Within r2SCAN+rVV10, a surface Sn atom (bonded to 5 O, and to Cl of the adsorbate; 1.3 Å below the adsorbate-free surface's top heavy atom) beside reacted SiMe3Cl (split into C3H9Si (on O) and Cl (on Sn)) on clean rutile SnO2(110) (θ = 0.78 nm⁻²) (remark: other products may be lower) is found to have a smallest bond length d(Sn–O) of 2.08 angstrom, a longest Sn–O bond length of 2.11 angstrom and an interatomic distance of the Sn-Cl bond (substrate to adsorbate) of 2.37 angstrom.